Simulation summary

crystal  theory  isotropic hyperfine coupling of ¹³C at C1 [MHz]  number of nuclear quantum memories per colour centre  T2* (Ramsey) [µs]
NV⁻ center in diamond with 2.5% ¹³C under (0, 0, +1)% strain  Ours   (PBE, 216 sites) and PyCCE  119  0.883  0.587